1. orthorhombic La₂PtH₄O₂ in Cmce: DFT-r2SCAN calculated density 7.53 g/cm3, E_coh per atom 4.98 eV atom⁻¹
2. NbMo2O8 in Cm: DFT-r2SCAN calculated density 4.50 g/cm3, energy relative to competing phases 35 meV per atom, E_coh per atom 6.00 eV atom⁻¹, density of states at the Fermi level 0.11 per eV per atom
3. monoclinic Mn₂Sc₇S₁₀ in C2/m: r2SCAN+rVV10 calculated density 3.58 g/cm3, energy relative to competing phases 37 meV per atom, density of states at the Fermi level 0.37 per eV per atom
4. rhombohedral BaZrSe₃ in R3̄: r2SCAN+rVV10 calculated density 5.13 g/cm3, energy relative to competing phases 96 meV per atom, E_coh per atom 5.13 eV atom⁻¹
5. monoclinic V₇O₁₅ in Cm: r2SCAN+U calculated density 3.29 g/cm3, energy relative to competing phases 55 meV per atom
6. RaAg2SiSe4 in I222: r2SCAN+rVV10 calculated density 6.11 g/cm3, energy relative to competing phases -11 meV per atom, E_coh per atom 3.85 eV atom⁻¹
7. CaAl2SiO6 in P-1: DFT-r2SCAN calculated density 3.43 g/cm3, energy relative to competing phases 18 meV per atom, E_coh per atom 6.39 eV atom⁻¹ [lab value: CaAl2SiO6 (pyroxene, C2/c): density 3.36 g/cm³]
8. monoclinic Ca₂NiSi₂ in C2/m: DFT-PBE calculated density 3.21 g/cm3, energy relative to competing phases 45 meV per atom, E_coh per atom 4.07 eV atom⁻¹, density of states at the Fermi level 0.54 per eV per atom
9. beta-InCl in Cmcm: r2SCAN+rVV10 calculated density 4.08 g/cm3, energy relative to competing phases 80 meV per atom, E_coh per atom 2.91 eV atom⁻¹ [lab value: density 4.18 g/cm³ (red form); InCl (P213): cohesive energy 2.95 eV per atom]
10. monoclinic K₄CrAgAs₃ in P2₁/m: r2SCAN+rVV10 calculated density 3.32 g/cm3, energy relative to competing phases 35 meV per atom, E_coh per atom 2.65 eV atom⁻¹
11. alpha-Li₇VN₄: DFT-r2SCAN calculated density 2.37 g/cm3, energy relative to competing phases 8 meV per atom, E_coh per atom 3.82 eV atom⁻¹ [lab value: Li7VN4 (fluorite superstructure, P-43n): density 2.33 g/cm³ (X-ray diffraction)]
12. HfCoBC in P4/nmm: DFT-r2SCAN calculated density 10.48 g/cm3, energy relative to competing phases 58 meV per atom, E_coh per atom 6.85 eV atom⁻¹, density of states at the Fermi level 0.23 per eV per atom
13. tetragonal CsCuO in I4/mmm: DFT-r2SCAN calculated density 4.80 g/cm3, energy relative to competing phases -55 meV per atom, E_coh per atom 3.54 eV atom⁻¹
14. LiNbNi2As2 in R3m: DFT-r2SCAN calculated density 6.83 g/cm3, energy relative to competing phases 1 meV per atom, E_coh per atom 4.42 eV atom⁻¹
15. tetragonal HgSnPo in P4/nmm: r2SCAN+rVV10 calculated density 9.38 g/cm3, E_coh per atom 2.28 eV atom⁻¹, density of states at the Fermi level 0.099 per eV per atom
16. K2ReBr2Cl4 in I4/mmm: r2SCAN+rVV10 calculated density 3.83 g/cm3, energy relative to competing phases 5 meV per atom, E_coh per atom 3.48 eV atom⁻¹
17. monoclinic Cd₂AlSbO₆ in P2₁/c: DFT-r2SCAN calculated density 7.17 g/cm3, energy relative to competing phases 23 meV per atom, E_coh per atom 4.44 eV atom⁻¹
18. LiLaAgZn in F-43m: DFT-r2SCAN calculated density 5.83 g/cm3, energy relative to competing phases 89 meV per atom, E_coh per atom 2.64 eV atom⁻¹, density of states at the Fermi level 1.05 per eV per atom
19. orthorhombic Gd₂PtGe in Amm2: DFT-r2SCAN calculated density 10.38 g/cm3, energy relative to competing phases 7 meV per atom, E_coh per atom 5.50 eV atom⁻¹, density of states at the Fermi level 0.35 per eV per atom
20. orthorhombic HfMnB₄ in Pbam: DFT-r2SCAN calculated density 8.74 g/cm3, energy relative to competing phases 32 meV per atom, E_coh per atom 6.40 eV atom⁻¹, density of states at the Fermi level 0.23 per eV per atom
21. trigonal B₄AsP₃ in P3m1: DFT-r2SCAN calculated density 3.61 g/cm3, energy relative to competing phases 24 meV per atom, E_coh per atom 5.10 eV atom⁻¹
22. tetragonal Ta₄WGe₃ in I4/mcm: DFT-r2SCAN calculated density 14.40 g/cm3, energy relative to competing phases 38 meV per atom, E_coh per atom 6.73 eV atom⁻¹, density of states at the Fermi level 0.47 per eV per atom
23. cubic Mn₄Al in P2₁3: DFT-r2SCAN calculated density 5.67 g/cm3, energy relative to competing phases 55 meV per atom, E_coh per atom 3.39 eV atom⁻¹, density of states at the Fermi level 0.44 per eV per atom
24. rhombohedral Na₂Ge₃O₆ in R3̄: DFT-r2SCAN calculated density 4.61 g/cm3, energy relative to competing phases 87 meV per atom, E_coh per atom 4.54 eV atom⁻¹
25. rhombohedral LaLuO₂F₂ in R3̄m: DFT-PBE calculated density 7.35 g/cm3, energy relative to competing phases 91 meV per atom, E_coh per atom 6.56 eV atom⁻¹
26. tetragonal Ce₂MgGe₂ in P4/mbm: DFT-r2SCAN calculated density 6.00 g/cm3, energy relative to competing phases -27 meV per atom, E_coh per atom 4.27 eV atom⁻¹, density of states at the Fermi level 0.48 per eV per atom
27. monoclinic Tl₂TiS₃ in P2₁/m: r2SCAN+rVV10 calculated density 6.59 g/cm3, energy relative to competing phases 2 meV per atom, E_coh per atom 4.14 eV atom⁻¹
28. orthorhombic Cs₂Zn₃S₄ in C222: r2SCAN+rVV10 calculated density 4.38 g/cm3, energy relative to competing phases 37 meV per atom, E_coh per atom 3.25 eV atom⁻¹ [lab value: Cs2Zn3S4 (Cs2Mn3S4 type, Ibam): density 4.22 g/cm³ (directly measured density)]
29. orthorhombic (H₃O)MgAlF₆ in Ima2: r2SCAN+rVV10 calculated density 2.49 g/cm3, energy relative to competing phases 10 meV per atom, E_coh per atom 4.56 eV atom⁻¹
30. orthorhombic TlW₂O₅N in Ima2: DFT-r2SCAN calculated density 7.91 g/cm3, energy relative to competing phases 49 meV per atom, E_coh per atom 5.89 eV atom⁻¹
31. Zr5Sb3 in P63/mcm: DFT-PBE calculated density 7.53 g/cm3, energy relative to competing phases 9 meV per atom, E_coh per atom 5.56 eV atom⁻¹, density of states at the Fermi level 1.27 per eV per atom
32. orthorhombic CsLu₂Se₆ in Immm: r2SCAN+rVV10 calculated density 6.37 g/cm3, energy relative to competing phases 135 meV per atom, E_coh per atom 4.25 eV atom⁻¹, density of states at the Fermi level 0.43 per eV per atom